DFT results

| formula | space group | system | method | remark | result |
|---|---|---|---|---|---|
| Ga vacancy near the pseudomorphic Al0.5Ga0.5N/GaN(0001) interface | - | d = 1.0 Å from interface 1 into GaN, (0001) Ga-face of GaN abutting Al0.5Ga0.5N, NN: 4 N | TASK | one site in one model; one charge is only metastable; the defect moves or rebonds away from this site; a broken-symmetry spin state; the same calculation in HSE06 missed its lab check | E(+2/+1) − E_V, with E_V of GaN -0.39 eV |
| alpha-Al2O3 | R-3c | Mg on Al's site next to Zr on Al's site, in its lowest form at each charge | DFT-HSE06 | not checked against measurements | E(+/0) - E_VBM 0.39 eV; rate of change with pressure of E_T − E_V for the (+1/0) level -7 meV/GPa; d[E_C − ε(+1/0)]/dP 58 meV/GPa |
| Tb-substituted polar orthorhombic Hf0.5Zr0.5O2 with Tb on 18.8% of cation sites and 4.69% of the O sites vacant to compensate it | - | fully relaxed, single Hf13Zr13Tb6O61 SQS | DFT-PBEsol | not checked against measurements; the polar phase is strongly distorted; a more distorted form of the stress-free polar phase is lower | a lattice parameter 5.237 Å; unit-cell edge b 5.127 Å; lattice constant c 5.136 Å |
| the reaction CCCH2CC(O)O* → CCH2CC(O)O* + C* on Ir(100) | - | - | rev-vdW-DF2 | - | d_TS(C–C) of the breaking bond 1.95 Å; magnitude of the TS imaginary frequency with the slab atoms held fixed 321 cm^-1; net Bader charge of the adsorbate at the transition state -1.33 e; zero-point energy correction to the forward activation energy -0.06 eV |
| Mo(acac)3 adsorbed on Mo(110) precovered with 4.6 CH3 per nm² | - | 1.75 nm² cell, acac: acetylacetonate | RPBE//rev-vdW-DF2 | the same calculation in rev-vdW-DF2 missed its lab check on clean surfaces | adsorption energy E_ads (negative = bound) 1.99 eV; adsorption energy difference from the bare surface (positive if weaker) 3.98 eV |
| amorphous Ga2O3 | - | H atom (neighbours Ga at 1.62 Å (which has 4 O), Ga at 1.90 Å (5 O); nearest O at 2.44 and 2.44 Å) at interstitial H (charge -1; as H on metal; nearest metals Ga at 1.6 Å, Ga at 1.9 Å, Ga at 2.9 Å, Ga at 3.0 Å and Ga at 3.4 Å) | LAK on r2SCAN geometries | such values missed their lab check, which had only other elements; a learned potential made the glass; usually not the lowest form at this charge; includes a lasting rearrangement of the glass | ²H quadrupolar coupling constant (C_Q) 0.086 MHz; EFG asymmetry parameter η 0.10 |
| a-SiO2 with 4.1 surface OH sites per nm² | - | band of the skeletal bend at CH bonded to two C and Hf (mixed with the skeletal bend at Hf bonded to five C and three O; bend of CH bonded to two C and Hf; 2 modes per cell) at the reacting site after the step O-H* + (O)2Hf(C5H5)(NMe2)* → (O)3Hf(C5H5)* + HNMe2 (earlier: HfCp(NMe2)3 binds at O-H and loses NMe2 as HNMe2, then the grafted group loses NMe2 as HNMe2 to another O-H), simulation cell of 1.5 nm² | r2SCAN+rVV10 | such values missed their lab check in r2SCAN+rVV10; one small patch, and a learned potential made the glass; the product may have lower forms | lowest harmonic normal-mode frequency within the band 859 cm^-1; harmonic wave number of the uppermost mode in the band 865 cm^-1 |
| InGaZnO4 in the amorphous phase | - | O atom (bonded to 1 Ga and 3 Zn; 3.66 Å from the defect) at an O vacancy with one H 4.2 Å away (charge -1; as H on metal; the missing O was bonded to 2 In, 1 Ga and 1 Zn; the metals nearest to the vacant site are In at 1.6 Å, In at 2.0 Å, Zn at 2.2 Å, Ga at 3.3 Å and Ga at 3.4 Å) | HSE06 on r2SCAN geometries | such values missed their lab check; a learned potential made the glass; metals trap two of the electrons, and in HSE06 such forms are almost never as stable as charge +1 | oxygen-17 quadrupolar coupling C_Q -3.74 MHz |
| a single Ni adatom on Ni(111) under 3% of biaxial tension | - | - | transition-state theory on r2SCAN+rVV10 with RPBE's prefactor | not checked against measurements | adatom hop rate per path along the easy diffusion direction at 25 °C 7.4e+10 s⁻¹ |
| Cu(CF3C(O)CC(CF3)O)(hfac) adsorbed on Al/Cu-terminated η2-CuAl(001) (axes b < c < a) | - | hfac: hexafluoroacetylacetonate | rev-vdW-DF2 | some starts fell apart, so it may be short-lived | shortest adsorbate-surface Cu-Cu bond length 2.46 Å; d_min(Cu–Al), adsorbate Cu to surface Al 2.49 Å; d_min(O–Al), adsorbate O to surface Al 1.77 Å; d_min(C–Al), adsorbate C to surface Al 2.05 Å; length of the longest Cu-O bond within the adsorbed species 2.10 Å; length of the longest O-C bond within the adsorbed species 1.42 Å |
| Al3Ir | P63/mmc | free-standing 1.07 nm thick (11-20) film, 5 atomic layers, 300 K, current along [0001] | PBEsol on rescaled r2SCAN geometries | not checked against measurements | ballistic-limit G/W (chemical potential shift Δμ = -0.2 eV) 3.91 G₀/nm; ballistic-limit G/W (chemical potential shift Δμ = -0.1 eV) 3.61 G₀/nm; ballistic-limit G/W (chemical potential shift Δμ = +0.1 eV) 3.53 G₀/nm; ballistic-limit G/W (chemical potential shift Δμ = +0.2 eV) 3.91 G₀/nm |
| wurtzite GaN | - | P substituting for N paired with a vacant N site, charge -1, Cs symmetry, local vibrational mode: the highest of 3, mainly a stretch of Ga-P, in a phonon gap | PBEsol at r2SCAN's lattice | its lab check passed, but had no case like this | harm. freq. 440 cm^-1 |
| Al(C2H5)2(MeCp) adsorbed on Al-terminated D023-ZrAl3(110) | - | - | rev-vdW-DF2 | this method missed its lab check; some starts fell apart, so it may be short-lived | adsorption energy E_ads (negative = bound) -1.21 eV; E_form (ref. Al(s), CH4(g), H2(g)) 7.95 eV |
| Mo at the (11-21)[1-100] symmetric tilt grain boundary in hcp Ru | - | substituting for Ru, 2.39 solute atoms per nm² | DFT-r2SCAN | - | minimum Mo-Ru distance 2.53 Å; QTAIM (Bader) atomic charge of the Mo solute 0.86 e; additional expansion perpendicular to the boundary plane vs. the clean boundary 0.02 Å |
| amorphous phase of In-Ga-Zn-O with 4:2:3 cation stoichiometry | - | In atom (neighbours O at 2.06, 2.10, 2.11, 2.11 and 2.28 Å; nearest metal Zn at 2.99 Å; 2.26 Å from the defect) at an O vacancy (charge +2; the missing O was bonded to 4 In; nearest metals In at 2.3 Å, In at 2.5 Å, In at 2.6 Å, Zn at 3.2 Å and In at 3.4 Å) | HSE06 on r2SCAN geometries | such values missed their lab check, which had only other elements; a learned potential made the glass | quadrupole coupling constant C_Q of ¹¹⁵In 219 MHz; EFG asymmetry parameter η 0.18 |
| amorphous In-Zn oxide (In:Zn = 2:1) | - | O atom (bonded to 3 In and 1 Zn; 3.72 Å from the defect) at an O vacancy (charge +2; the missing O was bonded to 3 In and 1 Zn; nearest metals Zn at 2.1 Å, In at 2.4 Å, In at 2.5 Å, In at 3.0 Å and Zn at 3.7 Å) | LAK on r2SCAN geometries | such values missed their lab check; a learned potential made the glass; includes a lasting rearrangement of the glass | oxygen-17 quadrupolar coupling C_Q 4.26 MHz |
| gas-phase abstraction Ru(cymene)(chd) + CH3 → Ru(cyclo[CH2CHCHCHCHCH])(cymene) + CH4 | - | chd: 1,3-cyclohexadiene, cymene: p-cymene | ωB97X-D3(BJ) | - | Ru Hirshfeld charge (first product) 0.29 e; C–H internuclear separation for the new bond in the second-listed product 1.10 Å; Mayer bond order of the second product's new carbon–hydrogen bond 1.00; Hirshfeld charge on C in the second product -0.17 e |
| bare monoclinic HfO2(-111) | - | reaction WF5* → WF4* + F* (further dissociation; following WF6 → WF5* + F*; the grafted W is bonded to two O of the surface), surface supercell of 1.31 nm² | RPBE//r2SCAN+rVV10 | not checked against measurements; the saddle may be that of another motion | energy barrier -0.16 eV; energy barrier of the reverse step 1.04 eV; E_a,overall (largest energy increase from any state to a later one) 0.00 eV |
| monoclinic HfO2(010) with molybdenum(110) top and bottom electrodes | - | Mo atom (bonded to 1 O at 2.23 Å and 10 Mo at 2.65 to 3.26 Å; 3.1 Å from the defect's centre; in the electrode's outer plane) at H on O's site (1.8 Å into the monoclinic HfO2(010) from the electrode's outer plane) in a stack | r2SCAN ΔSCF | atoms' shifts narrowly missed their lab check; one small model of the interface; atoms move off their sites | Mo 3d5/2 XPS peak position in binding energy (E_F = 0, calibrated to one measured peak) 228.04 eV; ΔBE of Mo 3d (reference: mean line inside the electrode, defect absent) -0.09 eV |
| Zr2Al2O7 glass | - | reaction Zr-O + H2 → Zr-H + H-O of one molecule with one Zr-O bond, at one representative 2.17 Å Zr–O bond, attacked Zr coordinated by 7 O, leaving O by 1 Al and 2 Zr at 97° and 107° to that bond | r2SCAN+rVV10 | a learned potential made the glass; other bonds change too; rough, as the saddle's unstable mode wasn't resolved; the attacked bond doesn't fully break | change in zero-point energy from the isolated gas molecule and empty glass to the transition state 0.18 eV |
| clean m-ZrO2(-111) | - | surface O atom (bonded to 2 Zr, and to Mo of the adsorbate; 0.1 Å above the adsorbate-free surface's top heavy atom) beside intact adsorbed MoOCl4, areal coverage of 0.75 per square nanometer | r2SCAN+rVV10 | partly dissociated, with a bond stretched by over 18% | d_min(O–Zr) 2.21 Å; longest O–Zr bond length 2.35 Å; O(surface)-Mo(adsorbate) bond distance 1.83 Å |
| TaCl5 adsorbed on the hydroxylated (0001) surface of wurtzite ZnO with 5.6 bridging OH per nm² | - | 0.92 intact molecules per nm² | r2SCAN+rVV10 | the slab has an unscreened polarization field; at best metastable, as a reacted form is lower in r2SCAN+rVV10; a bond of the surface opens | Q_Bader(adsorbate), net -0.38 e; change in vacuum level on adsorption 2.32 eV |
| Al7BN8 | Cm, No. 8 | W substituting for B, alloy with ordered site occupancies, growth conditions best suited to forming the defect, μ_W − μ_W(elemental) = 0 eV, μ_B − μ_B(elemental) = -1.72 eV | r2SCAN with HSE06 band edges | the host itself is unstable; the chemical potentials are unsure; not checked against measurements | charge-state +2 formation energy (E_F at the VB maximum) -4.22 eV; charge-state +1 formation energy (E_F at the VB maximum) -2.16 eV; charge-state 0 formation energy (E_F at the VB maximum) 1.60 eV; charge-state -1 formation energy (E_F at the VB maximum) 5.87 eV; charge-state -2 formation energy (E_F at the VB maximum) 11.13 eV; energy of defect formation with the Fermi level at the gap centre 0.39 eV |
| 6-layer MoS2 slab with layer registry AbA BcB CaC AbA CaC BcB, anions in capitals | - | stacking listed bottom to top, anions in uppercase | HSE06 on r2SCAN+rVV10 geometries | not checked against measurements | valence-band maximum (VBM) at Γ vs. vacuum above the slab -5.679 eV; fraction of the VBM state localized on layer 1 from the bottom 1 %; fraction of the VBM state localized on layer 2 from the bottom 8 %; fraction of the VBM state localized on layer 3 from the bottom 27 %; fraction of the VBM state localized on layer 4 from the bottom 40 %; fraction of the VBM state localized on layer 5 from the bottom 21 % |
| amorphous phase of In-Ga-Zn-O with 2:3:1 cation stoichiometry | - | O atom (bonded to 1 In and 2 Ga; 3.76 Å from the defect) at an O vacancy holding one H (charge +1; as H on metal; the missing O was bonded to 1 In, 2 Ga and 1 Zn; nearest metals Ga at 1.8 Å, Zn at 2.2 Å, In at 2.4 Å, Ga at 3.1 Å and Zn at 3.5 Å) | HSE06 on r2SCAN geometries | such values missed their lab check; a learned potential made the glass; includes a lasting rearrangement of the glass | oxygen-17 quadrupolar coupling C_Q 3.62 MHz |
| TaSi2 | P6222 | Sn migration by the vacancy mechanism, on Si's site, paired with a vacancy of Si | optB86b-vdW on r2SCAN geometries | not checked against measurements; activation energies built on it missed their lab check | energy barrier for migration parallel to [1-10] 0.93 eV; upper bound on the barrier to 3D long-range migration, E_m 1.12 eV; peak energy of the highest impurity–vacancy exchange step, measured from the most strongly bound impurity–vacancy pair 0.63 eV |
| ZrHfO4 | Pc, No. 7 | Ta substituting for Hf paired with Y substituting for Zr, polar orthorhombic phase, Hf and Zr in alternate (001) planes, charge +1, spin 1/2, about C1 symmetry, nucleus: Hf with 7 O at 2.05 to 2.21 Å, 2.16 Å from the atom with the most spin | DD-PBE0 on HSE06 geometries | a lower, rearranged state exists; the isotropic part lacks core polarization | isotropic hyperfine coupling constant of ¹⁷⁷Hf -19.7 MHz; ¹⁷⁷Hf anisotropic hyperfine parameter b (A∥ = a + 2b) 0.65 MHz |
| Al_Hf near the a-HfO2/a-Al2O3 interface | - | 2.2 Å into the amorphous HfO2 from interface 2, at a site bonded to 6 O, Fermi level at the VBM of amorphous HfO2, against fcc Al and hcp Hf | DFT-r2SCAN | one site in one model; not converged with the cell's size; not checked against measurements | formation energy of the +1 charge state 3.44 eV; formation energy of the 0 charge state 4.17 eV; formation energy of the -1 charge state 4.82 eV |
| the reaction Cu(CH3C(O)CHC(CH2)O)(P(CH3)3)* → Cu(P(CH3)3)* + CH3C(O)CHC(CH2)O* on Al/Cu-terminated θ-CuAl2(101) | - | - | RPBE//rev-vdW-DF2 | this method puts whole depositions too far uphill | energy change of the surface reaction, each species adsorbed on its own -0.89 eV |
| Ir(CO)* → Ir* + CO* (IrSi(011), b < a < c, Si-terminated, precovered with 15.3 Si nm⁻²) | - | A = 1.57 nm² | RPBE//rev-vdW-DF2 | the surface itself rearranges; the layer rearranges into a lower form than its reference; an adsorbed state may be short-lived; the barrier may be far too high, as the path may not begin at the reactant's lowest pose; the layer is metastable; only an estimate, as no saddle converged; the top lies below the separated reactants or products | activation energy (E_a) relative to the adsorbed reactant state 0.44 eV |
| reaction Rh(cyclo[CH2CH2CHCHCH2CHCHCH])(acac)* → Rh(acac)* + cyclo[CH2CH2CHCHCH2CHCHCH]* on Rh(100) | - | acac: acetylacetonate | RPBE//rev-vdW-DF2 | only an estimate, as no saddle converged | activation energy (E_a) relative to the adsorbed reactant state 1.25 eV |
| amorphous phase of In-Ga-Zn-O with 1:4:1 cation stoichiometry | - | O atom (neighbours Ga at 1.87 Å (which has 5 O), Ga at 1.90 Å (4 O), Ga at 1.90 Å (3 O); 2.95 Å from the defect) at an O vacancy with one H 2.3 Å away (charge 0; as H on metal; the missing O was bonded to 1 In and 2 Ga; the metals nearest to the vacant site are Ga at 1.7 Å, Ga at 2.0 Å, In at 2.2 Å, Zn at 3.1 Å and Ga at 3.2 Å) | DFT-r2SCAN | a learned potential made the glass; this form is never the stable one in HSE06 | site-projected s spin magnetisation (PAW sphere) 0.007 electrons; p component of the local spin magnetization in the PAW sphere 0.042 electrons |